DFT results

Within DFT-r2SCAN, an O atom (bonded to 2 In and 1 Ga; 3.28 Å from the defect) at an O vacancy (charge +2; the missing O was bonded to 1 In, 1 Ga and 1 Zn; nearest metals In at 1.9 Å, Zn at 2.0 Å, Ga at 2.5 Å, Ga at 3.1 Å and Ga at 3.3 Å) in InGaZnO4 quenched into the amorphous state at 270 K ps⁻¹ (remark: not checked against measurements; a learned potential made the glass; without the cell's charged background, about 0.2 eV higher per unit of positive charge; with the core hole its sign may differ) is found to have an O 1s binding energy shift without final-state effects, relative to the O average in the defect-free film of -0.52 eV and a ΔEB(O 1s, initial state) with respect to the same site in the defect-free cell of -0.21 eV.